{"compound": "Mg₂STe₃Zn₂", "space_group": "Pmm2, No. 25", "system": "+2% uniaxial strain parallel to [100]", "method": "DFT-PBEsol", "wavenumber of the lowest-lying optical phonon at the Brillouin zone centre (negative if imaginary) [cm-1]": 45.20}
{"compound": "Ag₂SSiTe₂", "space_group": "Cmc2₁, No. 36", "method": "HISS", "theoretical minimum direct energy gap [eV]": 1.970}
{"compound": "GaMg₂Sn", "space_group": "I4/mmm, No. 139", "system": "constrained to the Mg₂AlSn lattice", "method": "DFT-HSE06", "electronic DOS in a window of about ±0.2 eV centered on the Fermi energy [states/eV per atom]": 0.377, "mean Fermi speed [10⁵ m/s]": 14.05}
{"compound": "Ca₂OSnSr", "space_group": "P4/mmm, No. 123", "method": "DFT-r2SCAN", "mean atomic volume [Å³/atom]": 24}